Calculated properties

Formula & Symmetry & Functional & Calculated E$_{gap}$ [eV] & lab value \\
\hline
orthorhombic Li$_3$Mg$_2$Ni$_2$RuO$_8$ & Cmm2 & r²SCANh & 1.3 & - \\
tetragonal HfNiAs$_2$ (hafnium nickel arsenide) & P4/nmm & r²SCAN+rVV10 & 0.0 & - \\
V2AuGe & P1 & DFT (r2SCAN) & 0.0 & - \\
trigonal KBiS (potassium bismuth sulfide) & P$\bar{3}$m1 & HSE06 with spin-orbit coupling & 0.7 & - \\
α-niobium dioxide & - & hybrid DFT (HSE06) & 1.5 & band gap 0.88 eV \\
trigonal CaHg$_2$Cl$_6$ (calcium mercury chloride) & P$\bar{3}$1m & hybrid DFT (HSE06) & 3.5 & - \\
Tl4O(CO3) & Pc & r²SCAN+rVV10 & 1.7 & - \\
SrCu2O3 & Cmmm & r²SCAN+U & 1.5 & - \\